First-principles data

formula; symmetry; method; result
Ba₄In₅; P6₃/mmc, no. 194; r2SCAN; "saturation magnetisation μ_0M_s 0.029 T; spin polarisation at the Fermi level -2 %"
Y8Mg2In; C2/m; r2SCAN; "saturation magnetisation μ_0M_s 0.011 T; spin polarisation at the Fermi level 11 %"
ScCr₂Al₄; I4/mmm, no. 139; r2SCAN; "saturation magnetisation μ_0M_s 0.013 T; spin polarisation at the Fermi level -4 %"
Co₂Pd₅Pt₅; C2/m, no. 12; r2SCAN; "saturation magnetisation μ_0M_s 0.50 T; spin polarisation at the Fermi level -32 %"
NiRhVS₄; Imma, no. 74; r2SCAN; "saturation magnetisation μ_0M_s 0.022 T; spin polarisation at the Fermi level 40 %"
Na₃Cd₃RuO₈; R-3m, no. 166; r2SCAN; "saturation magnetisation μ_0M_s 0.058 T; spin polarisation at the Fermi level 100 %"
U₆O₁₁; Cm, no. 8; r2SCAN+U; saturation magnetisation μ_0M_s 0.65 T
Cr5Ge3B; P63/mcm; r2SCAN; "saturation magnetisation μ_0M_s 0.80 T; spin polarisation at the Fermi level 46 %"
V₂MoRh; P4/mmm, no. 123; r2SCAN; "saturation magnetisation μ_0M_s 0.21 T; spin polarisation at the Fermi level 66 %"
MnVO₄; Pc, no. 7; r2SCAN+U; saturation magnetisation μ_0M_s 0.77 T
Mn3Te2Se4; P3m1; r2SCAN+rVV10; "saturation magnetisation μ_0M_s 0.53 T; spin polarisation at the Fermi level 67 %"
LiAm₂RuO₆; P2₁/c, no. 14; r2SCAN; saturation magnetisation μ_0M_s 0.90 T
CePa₂Pu₃P₆; C2/m, no. 12; r2SCAN; "saturation magnetisation μ_0M_s 0.65 T; spin polarisation at the Fermi level -16 %"
Rb₂FePu₃O₁₂; C2/m, no. 12; r2SCAN+U; saturation magnetisation μ_0M_s 0.38 T
Sr6Al2Bi; Immm; r2SCAN; "saturation magnetisation μ_0M_s 0.034 T; spin polarisation at the Fermi level 31 %"
Na₂CuSnSe₄; I-4, no. 82; r2SCAN+rVV10; saturation magnetisation μ_0M_s 0.057 T